Calculated properties

amorphous In-Ga-Zn oxide (In:Ga:Zn = 5:1:3), O atom (bonded to 2 In and 2 Zn; 3.72 Å from the defect) at an O vacancy holding one H (charge -1; as H on metal; the missing O was bonded to 2 In and 2 Zn; nearest metals Zn at 1.7 Å, Zn at 2.0 Å, In at 2.3 Å, In at 2.4 Å and Ga at 3.5 Å) by HSE06 on r2SCAN geometries (remark: such values missed their lab check; a learned potential made the glass; it may ionize in a larger cell; metals trap two of the electrons, and in HSE06 such forms are almost never as stable as charge +1) → C_Q(¹⁷O) 4.46 MHz
an N vacancy with added F near the interface of Si3N4 on the polar faces of GaN, 1.5 Å into the amorphous Si3N4 from interface 1, the Ga face, (0001), of GaN against Si3N4 by HSE (remark: one site in one model; the defect moves or rebonds away from this site; this method missed its lab check) → A$_{iso}$(29Si) of the atom with the highest spin population, q = +1 -317.7 MHz
the reaction SiClF3* → SiF3* + Cl* on Si-terminated ZrSi2(021) (axes c < a < b) by harmonic transition-state theory on optB88-vdW//rev-vdW-DF2 (remark: the same calculation in rev-vdW-DF2 missed its lab check on barriers; DFT didn't follow the whole path) → 200 °C forward rate constant, log10(k/s⁻¹) 5.7, 300 °C forward rate constant, log10(k/s⁻¹) 6.7, 400 °C forward rate constant, log10(k/s⁻¹) 7.4, log10 of the reverse rate coefficient in s⁻¹ per surface site at 300 °C, for unit coverages of the reacting species -5.2, common logarithm of the reaction probability per molecule striking the surface from the gas at 300 °C -6.4
fluorinated monoclinic HfO2(-111), with 18.3 F per nm², then modified (O replaced by 2 F: 2.3 per nm²), recoil ejection of HfF from the surface, centre-of-mass kick of 11.92 eV on HfF along the outward normal, anchored by 4 Hf-F and 1 Hf-O bonds, Hf 2.01 Å under the highest atom, 1.31 nm² cell, 0 K, one trajectory, fragment defined as the kicked atoms plus attached ligands, excluding any that came off by r2SCAN molecular dynamics → rise of the departing fragment at a time of 15.87 fs 0.52 angstrom, rise of the departing fragment at a time of 35.54 fs 1.06 angstrom, rise of the departing fragment at a time of 59.54 fs 1.53 angstrom, rise of the departing fragment at a time of 92.54 fs 2.00 angstrom, rise of the departing fragment at a time of 131.54 fs 2.51 angstrom, rise of the departing fragment at a time of 170.54 fs 3.01 angstrom